Calculated properties

an m-ZrO₂ (001) slab in vacuum (P21/c, 6 cation layers) (1 Zn_Zr and 1 V_O in a bare 2×1 cell of 54 Å², dopants in the first subsurface cation layer) was studied in PBEsol on r2SCAN+rVV10 geometries (remark: the same calculation in r2SCAN+rVV10 missed its lab check; the doped film is only metastable with the dopants in the middle), where its segregation energy from the film's middle (negative if favorable) equals -0.561 eV per Zn.